Calculated properties

With LC-ωPBE-D3(BJ)/SMD//B3LYP-D4, we obtain for the aqueous oxidation of the Si-H bond of Si(AsH2)(SiH3)(OH)-H (a cluster model of silicon with arsenic) by H2O2 (3 further explicit waters, etchant at 1 mol/L, multistep oxidation) (remark: this method missed its lab check) a ΔG(separated reactants → reactant complex) at 25 °C of 21.6 kJ mol⁻¹, a Gibbs free energy change for forming the intermediate adduct from the separated reactants at 25 °C of 76.3 kJ mol⁻¹, a TS2 free energy relative to the sum of the isolated reactants (H-O forms as Si-H and O-O break with H transfer, T = 25 °C) of 142.0 kJ mol⁻¹ and a Gibbs free energy of the product complex relative to the separated reactants at 25 °C of -422.2 kJ mol⁻¹.
With r2SCAN, we obtain for the 12 O atoms (those within 4 Å of the defect) at an O vacancy (charge 0; the missing O was bonded to 2 In, 1 Ga and 1 Zn; nearest metals Ga at 1.7 Å, In at 2.0 Å, In at 2.2 Å, Zn at 2.2 Å and Zn at 3.1 Å) in amorphous mixed oxide of indium, gallium and zinc in the atomic proportions 2:1:1 (remark: not checked against measurements; a learned potential made the glass; it may ionize in a larger cell) a mean initial-state O 1s core-level shift (CLS) in binding energy vs. the same atoms without the defect of 0.11 eV.
With r2SCAN, we obtain for carbon on the oxygen site next to lutetium on the hafnium site (CO–LuHf) in baddeleyite-type hafnium oxide (charge +3, at a 3-fold site of O, C1 symmetry, local vibrational mode: the highest of 3) (remark: its lab check passed, but had no case like this; the structure may be metastable in r2SCAN) a harmonic wavenumber of 1282 1/cm, a vibrational frequency in the harmonic approximation with the defect's C labelled as ¹³C rather than ¹²C of 1250 1/cm and a harmonic vibrational frequency with ¹⁸O substituted for ¹⁶O at an O site 1.31 Å from the defect C atom of 1262 1/cm.
With DD-r2SCAN, we obtain for selenium on the oxygen site (SeO) in IGZO (P2/m) (no cation disorder, O site with first shell of 2 Ga + 2 Zn at mean distance 2.03 Å, net spin moment 0 μB in charge state +2 and 1 μB in charge state +1) (remark: one charge is never the lowest (negative U); one vibration describes it poorly; such values missed their lab check) a Huang–Rhys factor in charge state +2, starting from the geometry of charge state +1 of 53, an energy of the effective phonon mode at charge +2, 1D configuration coordinate for the +2/+1 transition of 34 meV and an energy of the effective phonon mode at charge +1, 1D configuration coordinate for the +2/+1 transition of 20 meV.
Calculations on Cl(ads) on TiSi(210) (Si termination, cell axes b < c < a) with detailed balance with unit sticking on r2SCAN+rVV10//rev-vdW-DF2 (remark: the same calculation in rev-vdW-DF2 missed its lab check on binding energies) yield a log10 k_des (s⁻¹) at 200 °C of -25.6, a log10 k_des (s⁻¹) at 300 °C of -18.7 and a log10 k_des (s⁻¹) at 400 °C of -13.8.
Calculations on silicon (Fd-3m) (pure shear stress on the (110) plane in the [1-10] direction) with HSE06 on r2SCAN geometries (remark: on a coarse k-mesh that may miss the band edges) yield an E_g at the highest stress reached with r2SCAN of 0.00 eV.
With r2SCAN+rVV10, we obtain for one Cl2 molecule in a-SiO2 with a low mass density (solute at rest in its lowest-energy site in one amorphous cell, centred 3.13 Å from the nearest atom of the solute-free host, minimum solute–host separation r(Cl–O) = 3.14 Å) (remark: the glass is a bond-switching model) a total Bader charge of the molecule of 0.01 e, a bond length r of the molecule of 1.986 Å, a max. glass-atom displacement of 0.04 Å and a glass-network distortion energy ΔE_dist of 0.01 eV.
Calculations on a single Mo adatom on Mo(110) with Cu in a quarter of its top layer with r2SCAN+rVV10 (remark: the added element's arrangement is assumed) yield a nearest-neighbor Mo distance at the saddle point of the minimum-barrier hop of 2.22 Å, a saddle-point height over the outermost atom of the clean surface, lowest-energy hopping path of 1.74 Å, a Bader charge at the transition state for the most favourable hop of 0.04 e and an adatom local spin magnetic moment, magnitude, by Hirshfeld analysis at the saddle of the minimum-barrier hop of 0.00 μB.
Calculations on Pca2_1 Hf0.5Zr0.5O2:Sc with 6.25% Sc on the cation sublattice and 1.56% compensating plus 1.56% uncompensated V_O on the O sublattice (zero pressure, one Hf15Zr15Sc2O62 SQS) with LDA (remark: not checked against measurements) yield a mean static relative permittivity at constant strain of 22.9, a mean electronic dielectric constant of 5.57, a clamped static relative permittivity along a (long axis) of 20.1, an ε_b at fixed strain (static) of 24.2 and a static dielectric tensor component ε_33 at fixed strain, with 3 along the polar axis c of 24.2.
Calculations on an oxygen monovacancy next to an oxygen monovacancy (VO–VO) in α-alumina (R-3c) (charge +1, spin 1/2, about Ci symmetry, nucleus: Al with 5 O at 1.84 to 1.95 Å, with the most spin, mean of 2 alike) with DD-PBE0 on HSE06 geometries yield a ²⁷Al nuclear quadrupole coupling constant (NQCC) of 7.04 MHz and a site spin magnetisation (Voronoi-cell integration) of 0.174 electrons.
Calculations on individual Cu atom on a free-standing 1H-MoSe2 membrane with a defect cut from its upper face by removing one Mo and three Se atoms bonded to it with HSE06+rVV10 on r2SCAN+rVV10 geometries (remark: not checked against measurements; leaving the opening costs more) yield a top-to-bottom penetration barrier (E_b) from the as-landed adsorbed state of 0.01 eV and an E_a for penetration of the sheet from below, from the landing site of 0.00 eV.
Calculations on the Langmuir–Hinshelwood step Al(C2H5)(a) + H(a) → Al(a) + C2H6(a) on the Al-terminated (110) face of Al3Ta with harmonic transition-state theory on rev-vdW-DF2 (remark: this method missed its lab check on barriers) yield a base-10 logarithm of the per-site reverse rate constant in s⁻¹ at 300 °C and unit coverages of -4.1.
Calculations on a single F adatom supported on a WSe2 monolayer sheet with PBEsol (remark: not checked against measurements) yield an adatom adsorption energy, E_ads = E(slab+atom) − E(slab) − E(atom) of -2.031 eV.
Calculations on interstitial Pt in cubic Y2O3 (Ia-3) with r2SCAN (remark: the spin is unsure; a lower state may be missing) yield a local magnetic moment on the Pt atom in charge state +3, within its PAW sphere of 0.50 μB and a local magnetic moment on the Pt atom in charge state -3, within its PAW sphere of 0.09 μB.
With PBEsol ΔSCF on r2SCAN+rVV10 geometries, we obtain for a C atom (in C13H17HfO; bonded to 3 H and C; C-C 1.49 Å) of reacted Hf(MeCp)2Me(OMe) (split into C13H17HfO (on Ru) and CH3 (on Ru)) on pristine Ru(0001) (adsorption density 0.63 nm⁻²) (remark: its lab check passed, but had no case like this; other products may be lower) an E_B(C 1s) (E_F = 0, calibrated to one experimental line) of 284.82 eV.
With B3LYP-D4/C-PCM, we obtain for the second transition state in the aqueous cleavage of the Si-O bond of Si(OSiH3)2(CH3)-OSiH3 (a cluster model of a low-k organosilicate) by H3PO4 (3 further explicit waters, etchant at 1 mol/L, associative path; at this point: Si-O breaks and H transfer) a length of the Si–O bond to the leaving group of 1.841 Å and a magnitude of the imaginary vibrational frequency of 170 1/cm.